compound, system, functional, remark, "infrared band strength per cell, summed over the two in-plane axes [km/mol]"
low-cristobalite SiO₂(101) (single-silanol coverage: 4.9 nm⁻²), "band of the symmetric Si-N stretch of N bonded to two C and Si (mixed with the Si-C stretch of CH3 bonded to Si; symmetric N-C stretch of CH3 bonded to N; one mode per cell) at the reacting site after the step O-H* + SiMe2(NMe2)2 → O-SiMe(NMe2)2* + CH4, 1.6 nm² supercell", DFT-PBEsol, "not checked against measurements; the product may have lower forms; less sure, as it couples to atoms that were held; rough, from few k-points", 24